O vacancy near the interface of monoclinic HfO2 with its (001) face on amorphous SiO2, 1.7 Å into the monoclinic HfO2 from interface 2, at a site bonded to 3 Hf, Fermi level at the VBM of monoclinic HfO2, against O2 molecules | hybrid DFT (HSE06) (remark: one site in one model; not checked against measurements) | defect formation energy in charge state +1 2.54 eV | defect formation energy in charge state 0 6.68 eV | defect formation energy in charge state -1 12.26 eV | defect formation energy in charge state -2 17.80 eV
one F atom replacing one O atom in amorphous In-Ga-Zn oxide (In:Ga:Zn atomic ratio 10:1:1), site bonds in the undoped host: Ga–O 1.83 Å, Zn–O 1.94 Å, In–O 2.13 Å, E_F = E_VBM + E_g, atomic references ½F2 and ½O2 | hybrid DFT (HSE06) (remark: a learned potential made the glass; not checked against measurements; one site in one model; may include the glass's own relaxation) | formation energy in charge state +1 -1.75 eV